With rev-vdW-DF2, we obtain for the reaction Al(C2H5)2(Cp)* → Al(C2H5)2* + (Cp)* on Al-terminated RuAl(100) an aluminum-carbon distance in the activated complex (bond being broken) of 2.57 Å, a magnitude of the imaginary vibrational wavenumber at the saddle point, slab kept rigid of 20 1/cm, a transition-state net Bader charge of the adsorbate of -0.44 e and a ZPE difference between transition state and initial state of 0.02 eV. With rev-vdW-DF2, we obtain for the reaction Al(CH3)3F* → Al(CH3)2F* + CH3* on Al-terminated Al3Ta(110) an aluminum-carbon distance in the activated complex (bond being broken) of 2.93 Å, a magnitude of the imaginary vibrational wavenumber at the saddle point, slab kept rigid of 53 1/cm, a transition-state net Bader charge of the adsorbate of -0.89 e and a ZPE difference between transition state and initial state of 0.03 eV. Calculations on Al(CH3)* → Al* + CH3* on the Al/Ni-terminated NiAl(110) surface with rev-vdW-DF2 yield an aluminum-carbon distance in the activated complex (bond being broken) of 3.02 Å, a magnitude of the imaginary vibrational wavenumber at the saddle point, slab kept rigid of 65 1/cm, a transition-state net Bader charge of the adsorbate of 0.06 e and a ZPE difference between transition state and initial state of -0.04 eV. With rev-vdW-DF2, we obtain for the surface reaction Al(CH3CH(CH2)CH3)Br(ads) → AlBr(ads) + CH3CH(CH2)CH3(ads) on Al-terminated γ-TiAl(110) an aluminum-carbon distance in the activated complex (bond being broken) of 2.63 Å, a magnitude of the imaginary vibrational wavenumber at the saddle point, slab kept rigid of 42 1/cm, a transition-state net Bader charge of the adsorbate of -0.98 e and a ZPE difference between transition state and initial state of -0.02 eV. With rev-vdW-DF2, we obtain for the dissociation of Al(CH3CH(CH2)CH3)2(Me-amd)* into Al(CH3CH(CH2)CH3)(Me-amd)* and CH3CH(CH2)CH3* on Al/Co-terminated CoAl(110) (Me-amd: N,N'-dimethylacetamidinate) (remark: the saddle has no imaginary mode on a rigid slab) an aluminum-carbon distance in the activated complex (bond being broken) of 2.81 Å, a transition-state net Bader charge of the adsorbate of -0.57 e and a ZPE difference between transition state and initial state of -0.01 eV. Calculations on the reaction Ti(N(CH3)2)2Cl* + AlH(CH3)2Cl* → Ti(N(CH3)2)2(CH3)Cl* + AlH(CH3)Cl* on Al-terminated Al3Ti(110) with rev-vdW-DF2 yield an aluminum-carbon distance in the activated complex (bond being broken) of 2.22 Å, a TS Ti···C distance (bond formation) of 3.56 Å, a magnitude of the imaginary vibrational wavenumber at the saddle point, slab kept rigid of 185 1/cm, a transition-state net Bader charge of the adsorbate of -2.75 e and a ZPE difference between transition state and initial state of 0.00 eV. Calculations on the reaction Al(acac)(CH3)2* → Al(acac)(CH3)* + CH3* on Mo(111) (acac: acetylacetonate) with rev-vdW-DF2 yield an aluminum-carbon distance in the activated complex (bond being broken) of 3.58 Å, a magnitude of the imaginary vibrational wavenumber at the saddle point, slab kept rigid of 112 1/cm, a transition-state net Bader charge of the adsorbate of -0.83 e and a ZPE difference between transition state and initial state of -0.01 eV. Calculations on the reaction Al(CH2CHCH2)(CH3)* → Al(CH2CHCH2)* + CH3* on Al/Rh-terminated RhAl(110) with rev-vdW-DF2 yield an aluminum-carbon distance in the activated complex (bond being broken) of 2.71 Å, a magnitude of the imaginary vibrational wavenumber at the saddle point, slab kept rigid of 144 1/cm, a transition-state net Bader charge of the adsorbate of 0.41 e and a ZPE difference between transition state and initial state of -0.03 eV. With rev-vdW-DF2, we obtain for the reaction AlH2(MeCp)* → AlH2* + (MeCp)* on Al/Sc-terminated Al3Sc(111) (remark: DFT didn't follow the whole path) an aluminum-carbon distance in the activated complex (bond being broken) of 2.59 Å, a magnitude of the imaginary vibrational wavenumber at the saddle point, slab kept rigid of 93 1/cm, a transition-state net Bader charge of the adsorbate of -0.98 e and a ZPE difference between transition state and initial state of -0.06 eV. With rev-vdW-DF2, we obtain for splitting of chemisorbed or physisorbed Al(C2H5)2 into Al(C2H5)* + C2H5* on aluminum-terminated θ-CuAl2(001) an aluminum-carbon distance in the activated complex (bond being broken) of 2.77 Å, a magnitude of the imaginary vibrational wavenumber at the saddle point, slab kept rigid of 51 1/cm, a transition-state net Bader charge of the adsorbate of -0.25 e and a ZPE difference between transition state and initial state of 0.00 eV. With rev-vdW-DF2, we obtain for the reaction AlH(EtCp)* → AlH* + (EtCp)* on Al/Ir-terminated IrAl(110) an aluminum-carbon distance in the activated complex (bond being broken) of 2.51 Å, a magnitude of the imaginary vibrational wavenumber at the saddle point, slab kept rigid of 133 1/cm, a transition-state net Bader charge of the adsorbate of 0.68 e and a ZPE difference between transition state and initial state of -0.02 eV. With rev-vdW-DF2, we obtain for the reaction Al(hfac)(CH3)* → Al(hfac)* + CH3* on Cu(111) (hfac: hexafluoroacetylacetonate) an aluminum-carbon distance in the activated complex (bond being broken) of 2.79 Å, a magnitude of the imaginary vibrational wavenumber at the saddle point, slab kept rigid of 97 1/cm, a transition-state net Bader charge of the adsorbate of 0.41 e and a ZPE difference between transition state and initial state of -0.03 eV.